First-principles data

- YHf<sub>4</sub>N<sub>6</sub> (space group Cmcm): r²SCAN volume-normalized absorption cross section of a small nanosphere in water (400–700 nm) 2.9 μm²/μm³, volume-normalized absorption cross section of a small nanosphere in water (700–1350 nm) 18 μm²/μm³
- Pd<sub>9</sub>Cu<sub>2</sub>Te (space group P4/mmm): r²SCAN magnetic moment per atom 0.1 μB per atom
- Ca<sub>3</sub>LaPd<sub>2</sub> (space group Pmc2<sub>1</sub>): r²SCAN ρλ along the worst axis 40.4 ×10⁻¹⁶ Ω m²
- K2CeScS4 (space group P2/m): r2SCAN+rVV10 calculated smallest direct band-gap energy E<sub>g</sub>,dir 0.34 eV
- Cs<sub>3</sub>NaSe<sub>2</sub> (space group Ibam): r2SCAN+rVV10 ΔE(VB1–VB2) 0.00 eV
- Sc<sub>2</sub>ZrZn<sub>3</sub> (space group P-3m1): r²SCAN (remark: With all its spins parallel, the crystal lies 11 meV per spin above this order in r2SCAN, which is far less than in the model. So its spins don't follow the model, and none of these values can be relied on) average zirconium spin moment with its induced spin polarisation included 0.72 Bohr magnetons
- RbNiUS3 (space group Cmcm): r²SCAN volume per atom 24 Å3/atom
- BaMg<sub>2</sub>Ga<sub>6</sub> (space group Immm): r²SCAN absorptive part of the interband relative permittivity at 3 eV 18, absorptive part of the interband relative permittivity at 5 eV 4.9
- ScPtZn2 (space group Pmmn): r²SCAN mean Sc Bader volume 10.3 Å³, mean Pt Bader volume 23.5 Å³, mean Zn Bader volume 14.3 Å³
- Mg7In4Sn (space group P-3m1): r²SCAN ΔE<sub>f</sub> -0.1 eV/atom
- PrRhIn (space group P-62m): r²SCAN electron occupation of the 5d subshell per praseodymium atom 2.2, band center ε_5d − E<sub>F</sub> of occupied Pr states -2.20 eV, electron occupation of the 4d subshell per rhodium atom 8.4, band center ε_4d − E<sub>F</sub> of occupied Rh states -2.08 eV, electron occupation of the 5s subshell per indium atom 1.1, band center ε_5s − E<sub>F</sub> of occupied In states -5.77 eV
- HfCo<sub>5</sub>B<sub>2</sub> (space group Immm): r²SCAN size of the B NMR quadrupolar coupling C<sub>Q</sub> 0.483 MHz, highest zero-field quadrupole resonance frequency of the B nuclei 0.242 MHz
- Cu<sub>7</sub>Ag<sub>3</sub> (space group P4/mmm): r²SCAN free-carrier plasma frequency 8.53 eV, rms Fermi velocity ⟨v_F²⟩^(1/2) 11.2 ×10⁵ m/s, ρ<sub>0λ</sub> product 7.73 ×10⁻¹⁶ Ω m², min. plasma freq. 8.18 eV, maximum plasma energy ħω_p 8.70 eV, ρλ along the most favorable axis 7.24 ×10⁻¹⁶ Ω m²
- In<sub>2</sub>NpBr<sub>4</sub>F<sub>2</sub> (space group C2/m): r2SCAN+rVV10 average Bader charge of In 0.81 e, average Bader charge of Np 2.37 e, average Bader charge of Br -0.63 e, average Bader charge of F -0.73 e
- K<sub>2</sub>CuP<sub>4</sub>O<sub>12</sub> (space group Cc): r2SCAN shifted to the HSE06 gap energy at which direct absorption first reaches 1 per micrometre 4.68 eV, calculated E<sub>onset</sub> − E<sub>g</sub> 0.01 eV, energy at which direct absorption first reaches 10 per micrometre 6.05 eV, absorption coefficient at 589 nm from direct transitions 0.00 per μm, ideal solar cell efficiency for a 0.5 μm thick absorber with direct absorption only 0.0 %
- In<sub>5</sub>Se<sub>8</sub> (space group F-43m): HSE largest sphere-integrated Se moment magnitude 0.15 Bohr magnetons